Q: What does DFT-PBEsol give for a rutile TiO2 supercell (8 formula units) with 3 Sn substituting for Ti (single SQS, zero stress, space group C2, ideal rutile axes with a ≤ b) (remark: not checked against measurements; functionals give different space groups; undoped rutile TiO2 comes out much too soft; includes local shifts around the defects)?
A: The site-averaged Ti polar displacement δ_a is 0.065 Å, the mean Ti polar displacement along the b axis is 0.065 Å and the avg. Ti polar shift ∥ c is 0.000 Å.

Q: What does r2SCAN+rVV10 give for perovskite SrTiO3 with 2 La for Sr and 1 Sr vacancy in 4 formula units (lowest arrangement found, stress-free, space group Amm2, pseudocubic axes a ≤ b ≤ c) (remark: not checked against measurements; omits the quantum motion that keeps real SrTiO3 non-polar; includes local shifts around the defects)?
A: The site-averaged Ti polar displacement δ_a is 0.000 Å, the mean Ti polar displacement along the b axis is 0.045 Å and the avg. Ti polar shift ∥ c is 0.000 Å.